| Crystal | System | Theory | Remark | Result |
|---|---|---|---|---|
| α-cristobalite SiO2(101) with 4.9 single silanols per nm² | band of the rock of CH3 bonded to Si (mixed with the antisymmetric Si-C stretch of CH3 bonded to Si; the 3rd highest in wavenumber of 3 such; one mode per cell) at the reacting site before the step O-SiMe3* + WF6 → O-WF5* + SiMe3F (earlier: SiMe3(NMe2) binds at O-H and loses NMe2 as HNMe2), 1.6 nm² cell | rev-vdW-DF2 | such values missed their lab check in r2SCAN+rVV10 | harmonic wavenumber 678 cm-1 |
| a-In–Ga–Zn–O with cation ratio In:Ga:Zn = 2:2:1 | O atom (of a hydroxyl; neighbours In at 2.09 Å (which has 5 O), In at 2.28 Å (6 O); H at 0.977 Å; 0.98 Å from the defect) at interstitial H (charge +1; as a hydroxyl; nearest metals In at 2.4 Å, In at 2.6 Å, Ga at 2.7 Å, In at 3.1 Å and In at 3.3 Å), convolved with a 1 eV broadening function, energies calibrated on the observed peak of ZnO | r2SCAN with half a core hole | not checked against measurements; a learned potential made the glass; includes a lasting rearrangement of the glass | peak cross-section of the O K-edge absorption (1st of 3 peaks) 1.07 Mb; peak cross-section of the O K-edge absorption (2nd of 3 peaks) 0.99 Mb; peak cross-section of the O K-edge absorption (3rd of 3 peaks) 0.56 Mb |